DFT results

clean (100) surface of TiN, tricarbonyl(trimethylenemethane)ruthenium adsorbed on a full inhibitor layer of CF3C2H4SH (bound by CF3C2H4SH → C3H4SF3* + ½ H2; 5.6 per nm²), 1.78 nm² surface unit cell, gas-phase pressure of 10 Pa by transition-state theory on r²SCAN+rVV10 (remark: not checked against measurements; with estimated vibrations) → log10 θeq of the intact molecule at 250 °C, neglecting reactions -11.6
amorphous WO3 with 4.1 OH per nm² (a model of tungsten's native oxide), tricarbonyl(trimethylenemethane)ruthenium adsorbed on a full inhibitor layer of 3-hexyne (bound by hexyne + H* → C6H11*; 2.7 per nm²), less one molecule per cell,, 1.46 nm² cell, gas at 10 Pa by transition-state theory on optB88-vdW//r²SCAN+rVV10 (remark: not checked against measurements; one patch of a glass that a learned potential made; with estimated vibrations) → log10 θeq of the intact molecule at 250 °C, neglecting reactions -5.8
α-cristobalite SiO2(101) with 4.9 Si-H per nm², (cyclopentadienyl)tris(dimethylamido)hafnium adsorbed, 1.63 nm² cell, gas at 10 Pa by transition-state theory on HSE06-D3(BJ)//r²SCAN+rVV10 (remark: not checked against measurements) → log10 θeq of the intact molecule at 250 °C, neglecting reactions -8.6
clean W(110), MoCl5 adsorbed on a full inhibitor layer of aniline (bound by aniline → C6H6N* + ½ H2; 2.7 per nm²), 1.48 nm² surface unit cell, gas-phase pressure of 10 Pa by transition-state theory on r²SCAN+rVV10 (remark: not checked against measurements; the inhibitors move aside, over an unknown barrier; with estimated vibrations) → log10 θeq of the intact molecule at 400 °C, neglecting reactions 0.0
hydroxylated (-111) surface of monoclinic HfO2 with terminal and bridging OH coverages of 2.3 and 2.3 nm⁻², respectively, HfCl4 adsorbed on a full inhibitor layer of aniline (bound by aniline + OH* → C6H6N* + H2O; 4.6 per nm²), less one molecule per cell,, 1.31 nm² surface unit cell, gas-phase pressure of 10 Pa by transition-state theory on rev-vdW-DF2//r²SCAN+rVV10 (remark: not checked against measurements; with estimated vibrations) → log10 θeq of the intact molecule at 250 °C, neglecting reactions -9.9
clean Ru(0001), bis(acetylacetonato)dicarbonylruthenium adsorbed on a full inhibitor layer of acetylacetone (enol) (bound by Hacac → C5H7O2* + ½ H2; 2.5 per nm²), 1.57 nm² surface unit cell, gas-phase pressure of 10 Pa by transition-state theory on r²SCAN+rVV10 (remark: not checked against measurements; the adsorbed precursor has a lower state, perhaps behind a barrier; the inhibitors move aside, over an unknown barrier; with estimated vibrations) → log10 θeq of the intact molecule at 250 °C, neglecting reactions -3.8
bare Cu(111), HfCl4 adsorbed on a full inhibitor layer of acetic acid (bound by AcOH → C2H3O2* + ½ H2; 6.7 per nm²), 1.48 nm² cell, gas at 10 Pa by transition-state theory on optB88-vdW//r²SCAN+rVV10 (remark: not checked against measurements; the inhibitors move aside, over an unknown barrier; with estimated vibrations) → log10 θeq of the intact molecule at 250 °C, neglecting reactions -4.2
disordered RuO2/Ru(0001) with 3.8 OH nm⁻², a stand-in for ruthenium's native oxide, bis(ethylcyclopentadienyl)ruthenium adsorbed on a full inhibitor layer of bis(dimethylamino)dimethylsilane (bound by SiMe2(NMe2)2 + H* → SiC4H12N* + C2H7N; 1.9 per nm²), less one molecule per cell,, 1.57 nm² surface unit cell, gas-phase pressure of 10 Pa by transition-state theory on r²SCAN+rVV10 (remark: not checked against measurements; its electronic state is in doubt; one patch of a glass that a learned potential made; with estimated vibrations) → log10 θeq of the intact molecule at 250 °C, neglecting reactions -6.9
β-Si3N4(0001) with 6.0 OH and 6.0 NH per nm², carrying the product of O-H* + Ru(EtCp)(dmpd) → O-Ru(EtCp)* + Hdmpd, H2 adsorbed, 1.50 nm² cell, gas at 10 Pa by transition-state theory on ωB97M-V//r²SCAN+rVV10 (remark: not checked against measurements; includes a rearrangement of the surface; the reference surface relaxed to a lower form; the slab has a lower form) → log10 θeq of the intact molecule at 250 °C, neglecting reactions -6.0
bare (010) surface plane of NiSi (Pnma indexing, shortest cell edge along b), tetrakis(dimethylamido)hafnium adsorbed on a full inhibitor layer of aniline (bound by aniline → C6H6N* + H*; 2.7 per nm²), less one molecule per cell,, 1.13 nm² surface unit cell, gas-phase pressure of 10 Pa by transition-state theory on optB88-vdW//r²SCAN+rVV10 (remark: not checked against measurements; the slab has a lower form; with estimated vibrations) → log10 θeq of the intact molecule at 250 °C, neglecting reactions -3.1
clean Mo(110), bis(ethylbenzene)molybdenum adsorbed on a full inhibitor layer of butylphosphonic acid (bound by BuPO3H2 → PC4H10O3* + ½ H2; 5.9 per nm²), less one molecule per cell,, 1.54 nm² surface unit cell, gas-phase pressure of 10 Pa by transition-state theory on optB88-vdW//r²SCAN+rVV10 (remark: not checked against measurements; the reference layer relaxed to a lower form; with estimated vibrations) → log10 θeq of the intact molecule at 250 °C, neglecting reactions -7.4
hydroxylated rutile SnO2(110) with terminal and bridging OH at 4.7 and 4.7 per nm² respectively, tetrakis(dimethylamido)hafnium adsorbed on a full inhibitor layer of (dimethylamino)trimethylsilane (bound by SiMe3(NMe2) + H* → SiC3H9* + C2H7N; 2.3 per nm²), less one molecule per cell,, 1.29 nm² surface unit cell, gas-phase pressure of 10 Pa by transition-state theory on rev-vdW-DF2//r²SCAN+rVV10 (remark: not checked against measurements; sensitive to the slab's thickness; with estimated vibrations) → log10 θeq of the intact molecule at 250 °C, neglecting reactions -6.5